Simulation summary

With r²SCAN, we obtain for a Ga atom (bonded to 4 O; 3.66 Å from the defect) at interstitial H (charge -1; as a hydroxyl; nearest metals Zn at 2.4 Å, Zn at 2.5 Å, Ga at 2.5 Å, Ga at 2.5 Å and In at 2.8 Å) in non-crystalline InGaZnO4 (remark: such values missed their lab check; a learned potential made the glass; metals trap two of the electrons, and in HSE06 such forms are almost never as stable as charge +1) a nuclear quadrupole coupling constant C_Q of ⁷¹Ga of -13.1 MHz and a quadrupolar asymmetry parameter ηQ of 0.88.